{"compound": "NbO", "system": "(110) film, about 8 Å thick, with Sb for the outermost Nb", "method": "DFT (PBE)", "electronic density of states near the Fermi level (within about 0.2 eV) [states/eV per atom]": 0.523}
{"compound": "monoclinic Ti2FeS4", "space_group": "C2/m", "method": "r²SCAN+rVV10", "electronic density of states near the Fermi level (within about 0.2 eV) [states/eV per atom]": 0.480}
{"compound": "cubic Ta", "space_group": "Im-3m", "method": "DFT-LDA", "electronic density of states near the Fermi level (within about 0.2 eV) [states/eV per atom]": 1.325, "mean Fermi velocity ⟨v_F⟩ [10⁵ m/s]": 6.101}
{"compound": "orthorhombic Mo2Ti2CN", "space_group": "Imm2", "method": "DFT (PBE)", "electronic density of states near the Fermi level (within about 0.2 eV) [states/eV per atom]": 0.843}
{"compound": "(100)-oriented orthorhombic CoRuV2Ge2 surface", "space_group": "Pmn21", "system": "slab thickness = 5.7 Å", "method": "r2SCAN meta-GGA", "electronic density of states near the Fermi level (within about 0.2 eV) [states/eV per atom]": 0.894}
{"compound": "(110)-oriented D03 CoFe3 surface", "space_group": "Fm-3m", "system": "slab thickness = 8.0 Å", "method": "r²SCAN+rVV10", "electronic density of states near the Fermi level (within about 0.2 eV) [states/eV per atom]": 0.602, "DOS spin polarization near E_F [%]": -71.46, "maximum local spin moment [μB]": 2.950}
{"compound": "(100)-oriented orthorhombic Mo2W surface", "space_group": "Fmmm", "system": "slab thickness = 4.7 Å", "method": "DFT (PBE)", "electronic density of states near the Fermi level (within about 0.2 eV) [states/eV per atom]": 1.450}
{"compound": "orthorhombic ordered Hf0.5Ti0.5Ge", "space_group": "Amm2", "method": "DFT (PBE)", "electronic density of states near the Fermi level (within about 0.2 eV) [states/eV per atom]": 0.461, "mean Fermi velocity ⟨v_F⟩ [10⁵ m/s]": 4.132}
{"compound": "Fe", "system": "(111) surface slab, thickness of about 7 Å, with substitution of the outermost Fe by Ru", "method": "LDA (VWN)", "electronic density of states near the Fermi level (within about 0.2 eV) [states/eV per atom]": 1.496, "DOS spin polarization near E_F [%]": 23.88, "maximum local spin moment [μB]": 2.360}
{"compound": "(111)-oriented fluorite-type CoSi2 surface", "space_group": "Fm-3m", "system": "slab thickness = 12.3 Å", "method": "vdW-DF-cx", "electronic density of states near the Fermi level (within about 0.2 eV) [states/eV per atom]": 0.518}
{"compound": "(110)-oriented tetragonal ZnPdTi2 surface", "space_group": "P4/mmm", "system": "slab thickness = 9.0 Å", "method": "DFT (PBEsol)", "electronic density of states near the Fermi level (within about 0.2 eV) [states/eV per atom]": 1.511}
{"compound": "(110)-oriented tetragonal Nb2CN surface", "space_group": "P4/mmm", "system": "slab thickness = 8.8 Å", "method": "DFT (PBEsol)", "electronic density of states near the Fermi level (within about 0.2 eV) [states/eV per atom]": 0.502}
{"compound": "tetragonal VHfSi", "space_group": "P4/nmm", "method": "DFT (PBEsol)", "electronic density of states near the Fermi level (within about 0.2 eV) [states/eV per atom]": 0.454}
{"compound": "(0001)-oriented hexagonal close-packed Pd surface", "system": "slab thickness = 11.4 Å", "method": "DFT (PBE)", "electronic density of states near the Fermi level (within about 0.2 eV) [states/eV per atom]": 2.402}
{"compound": "(001)-oriented rocksalt NbC surface", "space_group": "Fm-3m", "system": "slab thickness = 13.3 Å", "method": "DFT-LDA", "electronic density of states near the Fermi level (within about 0.2 eV) [states/eV per atom]": 0.330}
{"compound": "orthorhombic NiIrSi2", "space_group": "Pmn21", "method": "DFT (PBE)", "electronic density of states near the Fermi level (within about 0.2 eV) [states/eV per atom]": 0.180}
{"compound": "CdI2-type FeBr2", "system": "2D sheet, 4-layer stack", "method": "r²SCAN+rVV10", "electronic density of states near the Fermi level (within about 0.2 eV) [states/eV per atom]": 0.821, "DOS spin polarization near E_F [%]": -100, "maximum local spin moment [μB]": 3.573}
{"compound": "(110)-oriented tetragonal PdIr surface", "space_group": "P4/mmm", "system": "slab thickness = 9.7 Å", "method": "DFT (PBE)", "electronic density of states near the Fermi level (within about 0.2 eV) [states/eV per atom]": 1.526}
{"compound": "rhombohedral Ti2CN", "space_group": "R-3m", "method": "DFT (PBEsol)", "electronic density of states near the Fermi level (within about 0.2 eV) [states/eV per atom]": 0.325, "mean Fermi velocity ⟨v_F⟩ [10⁵ m/s]": 6.091}
{"compound": "In2Au", "system": "(111) surface slab, thickness of about 11 Å, with substitution of the outermost In by Al", "method": "DFT (PBEsol)", "electronic density of states near the Fermi level (within about 0.2 eV) [states/eV per atom]": 0.393}
{"compound": "tetragonal PtAu", "space_group": "P4/mmm", "method": "DFT (PBE)", "electronic density of states near the Fermi level (within about 0.2 eV) [states/eV per atom]": 0.798, "mean Fermi velocity ⟨v_F⟩ [10⁵ m/s]": 5.164}
{"compound": "cubic MgSr", "space_group": "Pm-3m", "method": "DFT-LDA", "electronic density of states near the Fermi level (within about 0.2 eV) [states/eV per atom]": 0.891, "mean Fermi velocity ⟨v_F⟩ [10⁵ m/s]": 4.578}
{"compound": "monoclinic SnTaTe4", "space_group": "P2/m", "method": "revPBE", "electronic density of states near the Fermi level (within about 0.2 eV) [states/eV per atom]": 0.420}
{"compound": "(100)-oriented orthorhombic SnPdCuAg surface", "space_group": "Pmn21", "system": "slab thickness = 4.5 Å", "method": "DFT (PBEsol)", "electronic density of states near the Fermi level (within about 0.2 eV) [states/eV per atom]": 0.557}